With r2SCAN + SOC, we obtain for SrAlSi (P-6m2) (r2SCAN structure) a mean Fermi velocity vF of 6.42 ×10⁵ m/s.